DFT results

1. hydroxylated α-cristobalite SiO₂(101) (single silanols, 4.9 OH/nm²), band of the bend of OH bonded to Si (mixed with the Si-O stretch of OH bonded to Si; motion of the slab's own bonds; 2 modes per cell) at the reacting site before the step O-H* + SiMe2(NMe2)2 → O-SiMe(NMe2)2* + CH4, 1.6 nm² supercell: r2SCAN+rVV10 (remark: such values missed their lab check in r2SCAN+rVV10) harmonic wavenumber (intensity-weighted mean) 982 cm-1